Q: What does DFT (PBEsol) give for CrP4 (space group C2/c)?
A: The E_form is -0.38 eV per atom.

Q: What does DFT (r2SCAN) give for NbInO4 (space group C2/m)?
A: The E_form is -2.47 eV per atom.

Q: What does r²SCAN+rVV10 give for ZrKS2 (space group R-3m)?
A: The E_form is -1.78 eV per atom.

Q: What does DFT (r2SCAN) give for Al2Ni7Mg2Pr (space group R-3m)?
A: The E_form is -0.30 eV per atom.

Q: What does DFT (r2SCAN) give for Ca5Ge3H (space group I4/mcm)?
A: The E_form is -0.74 eV per atom.

Q: What does DFT (r2SCAN) give for Al3Pd5 (space group Pbam)?
A: The E_form is -0.85 eV per atom.

Task: estimate the DFT (r2SCAN) result for Cu3PtCa4 (space group Pmm2).
Answer: E_form -0.36 eV per atom

Task: estimate the r²SCAN+rVV10 result for AgHg3Cl8 (space group P-1).
Answer: E_form -0.76 eV per atom

Q: What does DFT (r2SCAN) give for NiMn3P2 (space group Pmc21)?
A: The E_form is -0.61 eV per atom.

Q: What does DFT (r2SCAN) give for ordered In0.75Ga0.25Te (space group I-42m)?
A: The E_form is -0.37 eV per atom.

Task: estimate the DFT (r2SCAN) result for GaMn3N (space group Pm-3m).
Answer: E_form -0.41 eV per atom

Task: estimate the DFT (r2SCAN) result for In2Rh (space group P4/mmm).
Answer: E_form -0.42 eV per atom